Computed values

Compound & Theory & Remark & Log10 of the forward rate constant in s⁻¹ (200 °C) & Log10 of the forward rate constant in s⁻¹ (300 °C) & Log10 of the forward rate constant in s⁻¹ (400 °C) & Log10 of the backward rate constant in s⁻¹ (300 °C, per site at unit coverages) \\
\hline
the reaction MoO(NH3)Cl2* → MoO(NH3)Cl* + Cl* on Mo/N-terminated β-Mo2N(001) & harmonic transition-state theory on optB88-vdW//rev-vdW-DF2 & the same calculation in rev-vdW-DF2 missed its lab check on barriers & 12.7 & 12.7 & 12.7 & 9.8 \\